Simulation summary

DFT (r2SCAN) predicts that an O atom (bonded to 3 Ga; 3.53 Å from the defect) at an O vacancy with one H 4.0 Å away (charge +1; as H on metal; the missing O was bonded to 3 Ga; the metals nearest to the vacant site are Ga at 1.7 Å, Ga at 2.1 Å, Ga at 2.4 Å, Ga at 3.0 Å and Ga at 3.4 Å) in amorphous gallium zinc oxide with an atomic Ga:Zn ratio of 5:1 (remark: such values missed their lab check; a learned potential made the glass; includes a lasting rearrangement of the glass) has a NQCC C_Q for ¹⁷O of 5.85 MHz and an asymmetry η_Q of the quadrupole coupling tensor of 0.29.

LAK on r2SCAN geometries gives an O atom (bonded to 2 In and 1 Ga; 3.20 Å from the defect) at interstitial H (charge -1; as H on metal; nearest metals Ga at 1.7 Å, In at 1.9 Å, In at 2.4 Å, Ga at 2.9 Å and Ga at 3.4 Å) in amorphous indium gallium oxide with an atomic In:Ga ratio of 1:2 (remark: such values missed their lab check; a learned potential made the glass; usually not the lowest form at this charge) a NQCC C_Q for ¹⁷O of 3.70 MHz.

LAK on r2SCAN geometries gives an O atom (bonded to 2 In and 1 Zn; 1.71 Å from the defect) at interstitial H (charge -1; as a hydroxyl; nearest metals Zn at 2.5 Å, In at 2.7 Å, In at 2.8 Å, In at 3.0 Å and Zn at 3.1 Å) in In-Ga-Zn oxide (amorphous, 2:1:2 metal atomic ratio) (remark: such values missed their lab check; a learned potential made the glass; metals trap two of the electrons, and in HSE06 such forms are almost never as stable as charge +1; includes a lasting rearrangement of the glass) a NQCC C_Q for ¹⁷O of 4.04 MHz.

LAK on r2SCAN geometries gives an O atom (bonded to 2 In and 2 Zn; 3.95 Å from the defect) at an O vacancy (charge +2; the missing O was bonded to 5 Zn; nearest metals Zn at 2.0 Å, Zn at 2.1 Å, Zn at 2.1 Å, Zn at 2.5 Å and Zn at 2.5 Å) in amorphous indium zinc oxide with an atomic In:Zn ratio of 1:2 (remark: such values missed their lab check; a learned potential made the glass; includes a lasting rearrangement of the glass) a NQCC C_Q for ¹⁷O of 0.89 MHz.

DFT (r2SCAN) gives an O atom (bonded to 2 In, 1 Ga and 1 Zn; 3.12 Å from the defect) at interstitial H (charge -1; as a hydroxyl; nearest metals Zn at 2.4 Å, Zn at 2.6 Å, Ga at 2.7 Å, In at 2.7 Å and In at 3.0 Å) in In-Ga-Zn oxide (amorphous, 3:2:1 metal atomic ratio) (remark: such values missed their lab check; a learned potential made the glass; metals trap two of the electrons, and in HSE06 such forms are almost never as stable as charge +1; includes a lasting rearrangement of the glass) a NQCC C_Q for ¹⁷O of 2.86 MHz and an asymmetry η_Q of the quadrupole coupling tensor of 0.57.

DFT (r2SCAN) gives an O atom (bonded to 2 In and 2 Ga; 2.76 Å from the defect) at an O vacancy holding one H (charge -1; as H on metal; the missing O was bonded to 3 In and 1 Zn; nearest metals In at 2.1 Å, In at 2.1 Å, In at 2.4 Å, Zn at 2.4 Å and Zn at 3.0 Å) in InGaZnO4 in the amorphous phase (remark: such values missed their lab check; a learned potential made the glass; it may ionize in a larger cell; metals trap two of the electrons, and in HSE06 such forms are almost never as stable as charge +1) a NQCC C_Q for ¹⁷O of 3.16 MHz and an asymmetry η_Q of the quadrupole coupling tensor of 0.36.

LAK on r2SCAN geometries predicts that an O atom (bonded to 3 In; 3.91 Å from the defect) (the lower in coupling of 2 such) at interstitial H (charge -1; as a hydroxyl; nearest metals In at 2.5 Å, In at 2.6 Å, In at 2.6 Å, In at 2.8 Å and In at 2.9 Å) in amorphous indium zinc oxide with an atomic In:Zn ratio of 5:1 (remark: such values missed their lab check; a learned potential made the glass; it may ionize in a larger cell; metals trap two of the electrons, and in HSE06 such forms are almost never as stable as charge +1) has a NQCC C_Q for ¹⁷O of 4.47 MHz.

LAK on r2SCAN geometries gives an O atom (bonded to 3 Ga and 1 Zn; 3.02 Å from the defect) at interstitial H (charge -1; as H on metal; nearest metals Ga at 1.6 Å, Zn at 2.1 Å, In at 2.8 Å, Zn at 3.0 Å and Zn at 3.2 Å) in In-Ga-Zn oxide (amorphous, 1:2:1 metal atomic ratio) (remark: such values missed their lab check; a learned potential made the glass; usually not the lowest form at this charge) a NQCC C_Q for ¹⁷O of 3.71 MHz.

LAK on r2SCAN geometries predicts that an O atom (bonded to 2 Ga and 2 Zn; 3.27 Å from the defect) at an O vacancy (charge 0; the missing O was bonded to 2 Ga and 1 Zn; nearest metals Zn at 1.5 Å, Ga at 1.9 Å, Ga at 2.4 Å, Zn at 3.2 Å and Zn at 3.4 Å) in amorphous gallium zinc oxide with an atomic Ga:Zn ratio of 1:2 (remark: such values missed their lab check; a learned potential made the glass) has a NQCC C_Q for ¹⁷O of 2.94 MHz.

LAK on r2SCAN geometries predicts that an O atom (bonded to 1 Ga and 3 Zn; 2.58 Å from the defect) at an O vacancy holding two H (charge 0; as two H on metals; the missing O was bonded to 4 Zn; nearest metals Zn at 2.0 Å, Zn at 2.1 Å, Zn at 2.4 Å, Zn at 2.8 Å and Zn at 2.9 Å) in amorphous gallium zinc oxide with an atomic Ga:Zn ratio of 1:5 (remark: such values missed their lab check; a learned potential made the glass; includes a lasting rearrangement of the glass) has a NQCC C_Q for ¹⁷O of 2.70 MHz.

DFT (r2SCAN) predicts that an O atom (bonded to 2 Ga and 2 Zn; 3.68 Å from the defect) at an O vacancy with one H 2.5 Å away (charge -1; as H on metal; the missing O was bonded to 2 Ga and 2 Zn; the metals nearest to the vacant site are Zn at 1.6 Å, Ga at 2.1 Å, Ga at 2.2 Å, Zn at 2.4 Å and Ga at 3.6 Å) in amorphous Ga-Zn oxide (Ga:Zn = 2:1) (remark: such values missed their lab check; a learned potential made the glass; metals trap two of the electrons) has a NQCC C_Q for ¹⁷O of -2.02 MHz and an asymmetry η_Q of the quadrupole coupling tensor of 0.63.

r2SCAN with semicore states predicts that an O atom (bonded to 3 Ga at 1.87 to 1.90 Å) in amorphous In-Ga oxide (In:Ga = 1:5) (defect-free, quenched sample 5) (remark: such values missed their lab check; a learned potential made the glass) has a NQCC C_Q for ¹⁷O of 5.62 MHz.